Formula & Space group & Method & Formation energy per atom [eV atom⁻¹] \\
\hline
FeNiPd$_{14}$ & Amm2 & r2SCAN & -0.03 \\
ScCoPdAl & F$\bar{4}$3m & r2SCAN & -0.70 \\